DFT results

According to r2SCAN+U, K4FeO4 (space group P-1) has a distance between the nearest iron and oxygen atoms of 1.80 Å and a distance between the nearest potassium and oxygen atoms of 2.61 Å.